Simulation summary

According to r²SCAN, WCoRuIr [Pmmm] has an elastic modulus c44 of 245 GPa, an elastic modulus c55 of 230 GPa and an elastic modulus c66 of 225 GPa.
According to r²SCAN, Sr3Ga4Al2 [No. 12] has an E_f of -0.47 eV atom⁻¹.
According to r²SCAN, ordered Mg0.5Zn0.5Pd3 [No. 123] has an ε2 at 3 eV excluding the intraband (Drude) term of 9.8 and an ε2 at 5 eV excluding the intraband (Drude) term of 4.9.
According to r2SCAN+rVV10, C15H11FN2O3S [No. 2] has a C 2p orbital occupancy per atom of 2.7, a carbon 2p band centre (filled states only, valence band top at zero) of -5.32 eV, a H 1s orbital occupancy per atom of 0.7, a hydrogen 1s band centre (filled states only, valence band top at zero) of -6.47 eV, an O 2p orbital occupancy per atom of 4.6 and an oxygen 2p band centre (filled states only, valence band top at zero) of -4.65 eV.
At the r2SCAN+rVV10 level, tetragonal bismuth oxide iodide shows an absolute value of eQV_zz/h at the oxygen nucleus of 0.747 MHz, a position of the highest-frequency peak in the oxygen NQR spectrum of 0.224 MHz, a principal component of the electric field gradient at the iodine site of -1.83 ×10²¹ V/m², a quadrupole asymmetry parameter for iodine of 0.00, an absolute value of eQV_zz/h at the iodine nucleus of 30.5 MHz and a position of the highest-frequency peak in the iodine NQR spectrum of 9.16 MHz.
At the r2SCAN + spin-orbit coupling level, BaZnGaF7 [No. 14] shows an electronic band gap at the r2SCAN+SOC level of 5.67 eV.
At the r2SCAN+rVV10 level, Bi4VTe7 [No. 164] shows a size of the spin moment per vanadium atom with spin-orbit interaction included of 2.67 μB and a total spin magnetization with SOC of 2.90 μB per formula unit.
At the r2SCAN+rVV10 shifted to the HSE06 gap level, Ba2TeSe [R-3m] shows a calculated onset energy in excess of the band gap Eg of 0.37 eV, a photon energy hν at the 10 per micron onset of direct absorption of 3.00 eV, an α at 589 nm (direct transitions only) of 0.00 per μm and a η_max of an ideal 0.5 μm thick solar cell (direct transitions only) of 6.6 %.
According to r²SCAN, ZrNiAuAl [P-6m2] has a volume-normalised absorption cross-section of a small spherical particle in water over 400–700 nm of 10 μm²/μm³ and a volume-normalised absorption cross-section of a small spherical particle in water over 700–1350 nm of 6.0 μm²/μm³.
According to r²SCAN, Li3Ce2PuS6 [No. 12] has an electron band mass of 20.00 m_0.
At the r²SCAN level, MnPt2Zn8 [No. 71] shows an elastic modulus c44 of 46.3 GPa, an elastic modulus c55 of 82.7 GPa and an elastic modulus c66 of 5.8 GPa.
According to r²SCAN, AlAm3O5 [I4/mcm] has an avg. Bader charge (Al) of 2.53 e, an avg. Bader charge (Am) of 1.68 e and an avg. Bader charge (O) of -1.51 e.
According to r2SCAN+rVV10, LiNbCl6 [R-3] has an E_f of -1.69 eV atom⁻¹.
According to r2SCAN+U, Sc2V2O7 [C2/m] has a me* along b of 1.8 m_0, an electron mass in a direction 2° away from the perpendicular to the b–c plane of 1.8 m_0 and an electron effective mass at 2° from the c axis of 3.0 m_0.
According to r2SCAN+rVV10 shifted to the HSE06 gap, Rb3LuP2 [No. 72] has a RI at 589 nm (along a) of 2.60, a b-axis refractive index at 589 nm of 2.58 and a refractive index at 589 nm for light polarized along c of 2.69.
According to r²SCAN, BaCu4Te3 [Cmcm] has a Fermi-level DOS including spin-orbit effects of 0.005 per eV per atom.
At the r2SCAN+rVV10 level, CdH2SBr2 [Cmc21] shows an absolute value of eQV_zz/h at the bromine nucleus of 138 MHz and a position of the highest-frequency peak in the bromine NQR spectrum of 69.7 MHz.
At the r²SCAN level, CuIn2PS2 [No. 119] shows an electron band mass of 0.09 m_0.
According to r²SCAN, LaRu2GeC [No. 63] has a ⟨V_Bader⟩(La) of 19.6 Å^3, a ⟨V_Bader⟩(Ru) of 17.7 Å^3, a ⟨V_Bader⟩(Ge) of 16.2 Å^3 and a ⟨V_Bader⟩(C) of 12.0 Å^3.
At the r2SCAN+U+rVV10 level, Mn2AtCl3 [No. 164] shows an avg. Bader charge (Mn) of 1.37 e, an avg. Bader charge (At) of -0.49 e and an avg. Bader charge (Cl) of -0.75 e.
According to r²SCAN, Ba3SrOs2O9 [P-3m1] has an atomic volume of 14.8 Å3/atom.
According to r2SCAN shifted to the HSE06 gap, ZnZr(SO4)3 [No. 161] has a photon energy hν at the 1 per micron onset of direct absorption of 5.97 eV, a calculated onset energy in excess of the band gap Eg of 0.05 eV, a photon energy hν at the 10 per micron onset of direct absorption of 6.26 eV, an α at 589 nm (direct transitions only) of 0.00 per μm and a η_max of an ideal 0.5 μm thick solar cell (direct transitions only) of 0.0 %.
According to r²SCAN, SrPdZnSn2 [No. 129] has a plasma frequency of 4.86 eV, a root mean square (RMS) electron velocity on the Fermi surface of 7.40 ×10⁵ m/s, a ρ0λ product of 16.3 ×10⁻¹⁶ Ω m², a minimum unscreened plasma frequency of 3.66 eV, a maximum Drude plasma frequency of 5.36 eV and a ρλ product along the best axis of 13.3 ×10⁻¹⁶ Ω m².
According to r2SCAN+rVV10, LaCoB [No. 129] has a reflectivity for light of wavelength 450 nm of 42 %, a reflectivity for light of wavelength 550 nm of 51 %, a reflectivity for light of wavelength 633 nm of 47 % and a reflectivity for light of wavelength 650 nm of 47 %.